Computed values

| Formula | Case | Functional | Remark | Result |
|---|---|---|---|---|
| monoclinic HfO2 | Cu interstitial defect (Cu_i), charge +2, spin 1/2, about Ci symmetry, nucleus: Hf with 7 O at 2.04 to 2.20 Å, 2.96 Å from the atom with the most spin, mean of 2 alike | HSE06 | - | net spin on the atom (in its Voronoi cell) -0.003 electrons; net d spin on the atom (in its PAW sphere) -0.003 electrons |
| Si | C interstitial defect adjacent to Sn at a substitutional site (C_i–Sn_Si), charge +1, spin 1/2, about Cs symmetry, nucleus: Si with 1 C at 1.83 Å, 3 Si at 2.33 to 2.65 Å and 1 Sn at 2.70 Å, 1.83 Å from the atom with the most spin | PBEsol on HSE06 geometries | sensitive to the k-mesh | net spin on the atom (in its Voronoi cell) 0.017 electrons |